DFT results

compound	symmetry	system	functional	surface energy [J/m²]
(3 3 1)-oriented AcMg2In surface	Fm-3m	-	GGA-PBEsol	0.66
(0001)-oriented CoNi surface	R-3m	-	r²SCAN	2.21
(0 1 0)-oriented PaTa2B3O12 surface	C2/c	-	r²SCAN	0.64
Ba4MgSb3O12	Im-3m	(211) surface	r²SCAN	0.71